{"formula": "trigonal Sc2AlF9", "sg": "P-3m1, trigonal", "case": "(01-11) facet, terminated by half a plane of F, with F and Sc2AlF6 beneath, from the bulk band edges", "xc": "hybrid DFT (HSE06)", "ionization energy [eV]": 12.18}
{"formula": "Ba2InTaO6", "sg": "Fm-3m", "case": "(100) surface, ending in O over 2 Ba, from the bulk band edges", "xc": "DFT (r2SCAN)", "ionization energy [eV]": 4.21}
{"formula": "orthorhombic BaGa2Se4", "sg": "Cccm, orthorhombic", "case": "(011) facet, terminated by 2 Se, with BaGa2 beneath, from the bulk band edges", "xc": "r2SCAN+rVV10", "ionization energy [eV]": 6.11}
{"formula": "monoclinic LiAsO3", "sg": "C2/c, monoclinic", "case": "(110) facet, O-terminated, with Li beneath, from the bulk band edges", "xc": "DFT (r2SCAN)", "ionization energy [eV]": 8.55}
{"formula": "tetragonal ordered CuGa0.5Al0.5Te2", "sg": "I-4, tetragonal", "case": "(001) facet, terminated by Cu (out of CuGa), with 2 Te beneath, from the bulk band edges", "xc": "r2SCAN+rVV10", "ionization energy [eV]": 5.67}
{"formula": "monoclinic OsSbS", "sg": "P2_1/c, monoclinic", "case": "(010) facet, SbS-terminated, with Os beneath, from the bulk band edges", "xc": "hybrid DFT (HSE06)", "ionization energy [eV]": 5.49}
{"formula": "triclinic ZnIn3AsTe4", "sg": "P1, triclinic", "case": "(013) facet, Te-terminated, with ZnIn2AsTe beneath, from the bulk band edges", "xc": "r2SCAN+rVV10", "ionization energy [eV]": 5.42}
{"formula": "cubic Ni3Sb4O6F6", "sg": "I-43m, cubic", "case": "(100) facet, terminated by half a plane of O2F2, with 2 Sb beneath, from the bulk band edges", "xc": "hybrid DFT (HSE06)", "ionization energy [eV]": 7.68}
{"formula": "monoclinic Ag2Cu2TeO6", "sg": "C2/m, monoclinic", "case": "(110) facet, Cu-terminated, with 2 O beneath, from the bulk band edges", "xc": "hybrid DFT (HSE06)", "ionization energy [eV]": 6.35}
{"formula": "monoclinic Na4Fe2O5", "sg": "P2_1/c, monoclinic", "case": "(001) facet, terminated by 2 Na, with 2 O beneath, from the bulk band edges", "xc": "hybrid DFT (HSE06)", "ionization energy [eV]": 4.63}
{"formula": "orthorhombic CuAlTeSe", "sg": "I2_12_12_1, orthorhombic", "case": "(110) facet, CuAlTe2-terminated, with CuAlSe2 beneath, from the bulk band edges", "xc": "DFT (r2SCAN)", "ionization energy [eV]": 5.21}
{"formula": "rhombohedral ZnP2N4", "sg": "R-3, rhombohedral", "case": "(10-11) facet, ZnN3-terminated, with PN beneath, from the bulk band edges", "xc": "DFT (r2SCAN)", "ionization energy [eV]": 7.08}
{"formula": "Ba7Nb(BO3)6", "sg": "R-3", "case": "(3-2-12) surface, ending in O over 2 O, from the bulk band edges", "xc": "hybrid DFT (HSE06)", "ionization energy [eV]": 3.59}
{"formula": "orthorhombic SnO", "sg": "Pmn2_1, orthorhombic", "case": "(130) facet, SnO-terminated, with SnO beneath, from the bulk band edges", "xc": "r2SCAN+rVV10", "ionization energy [eV]": 4.69, "lab value": "SnO (P4/nmm): ionisation energy = 4.65 eV (film, p-type, measured in air, photoelectron spectroscopy in air)"}
{"formula": "Ge2TeSe", "sg": "Pmc21", "case": "(100) surface, ending in GeTe over GeSe, from the bulk band edges", "xc": "r2SCAN+rVV10", "ionization energy [eV]": 4.65}
{"formula": "monoclinic LaTa3O9", "sg": "C2/m, monoclinic", "case": "(001) facet, terminated by 6 O, with 3 Ta beneath, from the bulk band edges", "xc": "hybrid DFT (HSE06)", "ionization energy [eV]": 8.21}
{"formula": "tetragonal K2SeBr6", "sg": "P4/mnc, tetragonal", "case": "(201) facet, terminated by half a plane of Br, with half a plane of Br, half a plane of K2Br2, half a plane of Br, Se, half a plane of Br and K2Br2 beneath, from the bulk band edges", "xc": "r2SCAN+rVV10", "ionization energy [eV]": 6.74}
{"formula": "monoclinic CaP2O6", "sg": "P2_1/c, monoclinic", "case": "(001) facet, O-terminated, with PO2 and O beneath, from the bulk band edges", "xc": "DFT (r2SCAN)", "ionization energy [eV]": 9.81}
{"formula": "trigonal Sr3ZnNb2O9", "sg": "P-3m1, trigonal", "case": "(10-11) facet, terminated by half a plane of ZnO2, with SrO beneath, from the bulk band edges", "xc": "DFT (r2SCAN)", "ionization energy [eV]": 5.90}
{"formula": "monoclinic Cu3GaAl2Se6", "sg": "C2, monoclinic", "case": "(001) facet, CuGaSe2-terminated, with CuAlSe2 and CuAlSe2 beneath, from the bulk band edges", "xc": "DFT (r2SCAN)", "ionization energy [eV]": 5.15}
{"formula": "cubic AuInCr4S8", "sg": "F-43m, cubic", "case": "(311) facet, terminated by half a plane of S, with S, S and In beneath, from the bulk band edges", "xc": "hybrid DFT (HSE06)", "ionization energy [eV]": 5.72}
{"formula": "tetragonal Rb2In3", "sg": "I4/mmm, tetragonal", "case": "(110) facet, Rb-terminated, with In beneath, from the bulk band edges", "xc": "hybrid DFT (HSE06)", "ionization energy [eV]": 2.32}
{"formula": "tetragonal Ba3Y2O6", "sg": "I4/mmm, tetragonal", "case": "(103) facet, Ba-terminated, with 2 O beneath, from the bulk band edges", "xc": "DFT (r2SCAN)", "ionization energy [eV]": 3.16}
{"formula": "monoclinic Ca2CrVO7", "sg": "Cm, monoclinic", "case": "(20-1) facet, terminated by 2 O, with O beneath, from the bulk band edges", "xc": "hybrid DFT (HSE06)", "ionization energy [eV]": 6.88}
{"formula": "trigonal Ba3CaRu2O9", "sg": "P-3m1, trigonal", "case": "(01-11) facet, terminated by Ba2O (out of Ba3O), with O beneath, from the bulk band edges", "xc": "DFT (r2SCAN)", "ionization energy [eV]": 3.05}
{"formula": "cubic ordered AlSb0.25As0.75", "sg": "P-43m, cubic", "case": "(210) facet, Al-terminated, with SbAs beneath, from the bulk band edges", "xc": "hybrid DFT (HSE06)", "ionization energy [eV]": 5.29}
{"formula": "trigonal SrZnNiF6", "sg": "P-31c, trigonal", "case": "(10-12) facet, terminated by 2 F, with 2 F and ZnNi beneath, from the bulk band edges", "xc": "r2SCAN+U", "ionization energy [eV]": 7.82}
{"formula": "KClO3", "sg": "Pnma", "case": "(011) surface, ending in O over K, from the bulk band edges", "xc": "hybrid DFT (HSE06)", "ionization energy [eV]": 7.66}
{"formula": "tetragonal ordered Hg0.5Zn0.5Te", "sg": "P-4m2, tetragonal", "case": "(100) facet, ZnTe-terminated, with HgTe beneath, from the bulk band edges", "xc": "hybrid DFT (HSE06)", "ionization energy [eV]": 5.30}
{"formula": "tetragonal ordered ZnTe0.5Se0.5", "sg": "P-4m2, tetragonal", "case": "(001) facet, terminated by half a plane of Zn, with Te beneath, from the bulk band edges", "xc": "hybrid DFT (HSE06)", "ionization energy [eV]": 5.47}
{"formula": "marcasite-type FeP2", "case": "(110) facet, P-terminated, with P and 2 Fe beneath, from the bulk band edges", "xc": "DFT (r2SCAN)", "ionization energy [eV]": 5.61}
{"formula": "triclinic C26H24MnN6O2S2", "sg": "P-1, triclinic", "case": "(001) facet, terminated by half a plane of Mn, with H, CN, N, C, C2H and HN beneath, from the bulk band edges", "xc": "hybrid DFT (HSE06)", "ionization energy [eV]": 6.34}